First-principles data

compound & space group & functional & remark & mixing enthalpy with respect to Fm$\bar{3}$m LiBr and Fm$\bar{3}$m KBr [meV per atom] \\
\hline
ordered K$_{0.75}$Li$_{0.25}$Br & Pm$\bar{3}$m, cubic & r2SCAN & doubtful: the cell and its end members may not have kept one structure & 82.72 \\